Ga₂Si₂O₇ (P2₁/c)
functional: G0W0 with spin-orbit coupling
calculated bandgap energy: 7.06 eV

Cu2MgSnTe4 (I-42m)
functional: PBEsol
net magnetization: 0.00 μB per atom

La₁₁V₁₂O₃₆ (P1)
functional: r2SCAN+U
formation energy from the elements: -3.21 eV/atom

Ca₄N₂ClF (R3̄m)
functional: r2SCAN
atomic volume: 17.1 Å³ per atom

Ba₂NF (R3̄m)
functional: AFQMC on cohesion (with the RPA's size correction)
cohesive energy from auxiliary-field quantum Monte Carlo: 4.295 eV/atom
proportion of the cohesion energy arising from correlation effects: 45 %

CuGaGeS₄ (I4̄)
functional: r2SCAN+rVV10
atomic volume: 19.8 Å³ per atom

NaBaBO₃ (C2/m)
functional: diffusion Monte Carlo on cohesion (with LDA's fixed nodes)
diffusion Monte Carlo cohesive energy: 5.659 eV/atom

LaCo₂H₆ (Cmmm)
functional: r2SCAN
net magnetization: 0.00 μB per atom

Eu₃GeO (Imma)
functional: r2SCAN
net magnetization: 4.20 μB per atom

O3-NaTiO₂ (R3̄m), (0001) facet
functional: r2SCAN
surface energy σ: 0.90 J/m2

PbLa₂Br₂ (P3̄m1)
functional: r2SCAN+rVV10
calculated density: 6.08 g/cm³
signed distance to the hull of all other phases (positive above): 9 meV/atom
cohesive energy: 4.50 eV/atom

Sc2ReOs3 (P63/mmc)
functional: r2SCAN
formation energy from the elements: -0.42 eV/atom